DFT results

With optB88-vdW, we obtain for a (010) film of CoFe (about 10 Å thick ({110} on the underlying cubic axes), with Ru for the outermost Fe) a density of states within about 0.2 eV of the Fermi energy of 1.328 states/eV per atom, a spin polarization near E_F of -36.60 % and a maximum local spin moment of 2.521 μ_B. Calculations on GaIn2As2Sb (P3m1, #156) with PBEsol yield a density of states within about 0.2 eV of the Fermi energy of 0.079 states/eV per atom. Calculations on the ZrHf2C3 (10-10) surface (P-3m1, #164) (11.3 Å film) with PBEsol yield a density of states within about 0.2 eV of the Fermi energy of 0.480 states/eV per atom. Calculations on the (001) surface plane of NiP (nickel monophosphide) (Pbca, #61) (8.9 Å film) with PBEsol yield a density of states within about 0.2 eV of the Fermi energy of 0.404 states/eV per atom. Calculations on the (11-20) surface of VWCN (R3m) (4.5 Å film) with r²SCAN+rVV10 yield a density of states within about 0.2 eV of the Fermi energy of 0.510 states/eV per atom. With LDA (VWN), we obtain for NbSe2 (niobium diselenide) (P63/mmc, #194) a density of states within about 0.2 eV of the Fermi energy of 0.854 states/eV per atom. With vdW-DF-cx, we obtain for the (100) surface plane of TiSi (titanium monosilicide) (Cmmm, #65) (7.3 Å film) a density of states within about 0.2 eV of the Fermi energy of 0.707 states/eV per atom. With vdW-DF-cx, we obtain for the (001) surface plane of Co (cobalt) (Fm-3m, #225) (8.8 Å film) a density of states within about 0.2 eV of the Fermi energy of 1.202 states/eV per atom, a spin polarization near E_F of -74.24 % and a maximum local spin moment of 1.817 μ_B. Calculations on NiAs-type NiTe (P63/mmc) with PBEsol yield a density of states within about 0.2 eV of the Fermi energy of 0.619 states/eV per atom. Calculations on the SnPdNiAu (11-20) surface (P3m1, #156) (6.0 Å film) with r2SCAN (remark: doubtful) yield a density of states within about 0.2 eV of the Fermi energy of 0.680 states/eV per atom. With PBE, we obtain for the (010) surface of Ta3Nb2C5 (Immm) (6.7 Å film) a density of states within about 0.2 eV of the Fermi energy of 0.315 states/eV per atom. Calculations on the Al3ZnNi3Fe (110) surface (P4mm, #99) (10.3 Å film) with PBE yield a density of states within about 0.2 eV of the Fermi energy of 0.663 states/eV per atom, a spin polarization near E_F of -16.80 % and a maximum local spin moment of 2.038 μ_B. With PBEsol, we obtain for the body-centered cubic tantalum (110) surface (18.6 Å film) a density of states within about 0.2 eV of the Fermi energy of 1.300 states/eV per atom. Calculations on the (100) surface of MnP-type PdSi (Pnma) (13.9 Å film) with r2SCAN yield a density of states within about 0.2 eV of the Fermi energy of 0.357 states/eV per atom. Calculations on the (100) surface of PtAuSn8 (C222) (6.4 Å film) with r2SCAN (remark: doubtful: the cells may differ in a second way, such as a distortion that only some of them made, so their differences needn't come from the stated change) yield a density of states within about 0.2 eV of the Fermi energy of 0.325 states/eV per atom. Calculations on PtBaSi3 (I4mm, #107) with r2SCAN yield a density of states within about 0.2 eV of the Fermi energy of 0.328 states/eV per atom. Calculations on the (110) surface of BeNi (Pm-3m) (3.7 Å film) with r2SCAN yield a density of states within about 0.2 eV of the Fermi energy of 0.381 states/eV per atom. Calculations on the Ni2PI (100) surface (Pmn21, #31) (3.5 Å film) with PBE yield a density of states within about 0.2 eV of the Fermi energy of 0.620 states/eV per atom. With PBE+D3(BJ), we obtain for a sheet of VSnSe4 (P2/m) (2 layers) a density of states within about 0.2 eV of the Fermi energy of 0.492 states/eV per atom, a spin polarization near E_F of 55.63 % and a maximum local spin moment of 0.995 μ_B. With PBE+D3(BJ), we obtain for the (0001) surface of LiIn2 (P-3m1) (21.7 Å film) a density of states within about 0.2 eV of the Fermi energy of 0.411 states/eV per atom. With PBEsol, we obtain for the ordered Hf0.25Zr0.75 (0001) surface (P63/mmc, #194) (10.2 Å film) a density of states within about 0.2 eV of the Fermi energy of 1.459 states/eV per atom. With PBE, we obtain for the rutile iridium oxide (100) surface (4.5 Å film) a density of states within about 0.2 eV of the Fermi energy of 0.875 states/eV per atom. Calculations on the C49-titanium disilicide (001) surface (5.3 Å film) with LDA yield a density of states within about 0.2 eV of the Fermi energy of 0.505 states/eV per atom. With PBE, we obtain for the (111) surface of L12 TiZn3 (Pm-3m) (4.5 Å film) (remark: doubtful) a density of states within about 0.2 eV of the Fermi energy of 0.659 states/eV per atom.